{"formula": "Ti-Nb-Au compound TiNb₆Au", "sg": "#38", "xc": "DFT (r2SCAN)", "average Bader volume per Ti atom [Å3]": 11.7, "average Bader volume per Nb atom [Å3]": 17.7, "average Bader volume per Au atom [Å3]": 23.5}
{"formula": "cobalt palladium selenide CoPdSe₄", "sg": "#10", "xc": "r2SCAN+rVV10", "average Bader volume per Co atom [Å3]": 10.3, "average Bader volume per Pd atom [Å3]": 15.8, "average Bader volume per Se atom [Å3]": 21.7}
{"formula": "Pd-Cu-Bi compound Pd₁₄CuBi", "sg": "#38", "xc": "DFT (r2SCAN)", "average Bader volume per Pd atom [Å3]": 15.4, "average Bader volume per Cu atom [Å3]": 11.7, "average Bader volume per Bi atom [Å3]": 17.4}
{"formula": "C₄H₁₆Br₃CeO₄", "sg": "#2", "xc": "r2SCAN+rVV10", "average Bader volume per Ce atom [Å3]": 18.8, "average Bader volume per H atom [Å3]": 5.7, "average Bader volume per C atom [Å3]": 9.2, "average Bader volume per O atom [Å3]": 14.6, "average Bader volume per Br atom [Å3]": 37.4}
{"formula": "C₂₄H₃₀B₂N₂O₂", "sg": "#2", "xc": "r2SCAN+rVV10", "average Bader volume per C atom [Å3]": 9.9, "average Bader volume per H atom [Å3]": 6.6, "average Bader volume per B atom [Å3]": 1.9, "average Bader volume per O atom [Å3]": 14.2, "average Bader volume per N atom [Å3]": 11.8}
{"formula": "calcium platinum oxide Ca₄PtO₆", "sg": "#167", "xc": "DFT (r2SCAN)", "average Bader volume per Ca atom [Å3]": 11.7, "average Bader volume per Pt atom [Å3]": 11.8, "average Bader volume per O atom [Å3]": 13.7}
{"formula": "cesium silver scandium chloride CsAgScCl₅", "sg": "#15", "xc": "r2SCAN+rVV10", "average Bader volume per Cs atom [Å3]": 36.6, "average Bader volume per Ag atom [Å3]": 24.7, "average Bader volume per Sc atom [Å3]": 9.7, "average Bader volume per Cl atom [Å3]": 31.6}
{"formula": "V6PtGa", "sg": "Amm2", "xc": "DFT (r2SCAN)", "average Bader volume per V atom [Å3]": 11.7, "average Bader volume per Pt atom [Å3]": 22.4, "average Bader volume per Ga atom [Å3]": 16.8}